{"formula": "α-cristobalite SiO2(101) with 4.9 single silanols per nm²", "case": "etch step (*NH)2(*O)SiF + HF(g) + H2O(g) → (*NH)(*O)SiF2···*NH2 + H2O(g) (HF adding across the Si-N back bond, with H2O as the proton's relay; NH in place of two of the site's O neighbours), 1.63 nm² cell", "xc": "ωB97M-V//r2SCAN+rVV10", "remark": "not checked against measurements; a better way to the gas may need less", "desorption energy of the gaseous product [eV]": 0.55}
{"formula": "InGaZnO4 in the amorphous phase", "case": "Ga atom (bonded to 5 O; to 6 O without the defect; 2.49 Å from the defect) at an O vacancy holding one H (charge +1; as H on metal; the missing O was bonded to 1 In, 2 Ga and 1 Zn; nearest metals Ga at 1.9 Å, Zn at 2.1 Å, In at 2.3 Å, Ga at 2.5 Å and Ga at 2.9 Å)", "xc": "DFT (r2SCAN)", "remark": "such values missed their lab check; a learned potential made the glass", "quadrupole coupling C_Q of ⁷¹Ga [MHz]": 19.0, "field-gradient asymmetry η": 0.43}